- junction between Cd₀.₈₇₅Mg₀.₁₂₅S₀.₅Se₀.₅ and ZnTe (substrate: ZnTe(001)): HSE06 + SOC electron barrier from the first layer into the second 1.208 eV, hole barrier from the first layer into the second -1.053 eV, theoretical first layer's gap 1.833 eV, theoretical second layer's gap 1.989 eV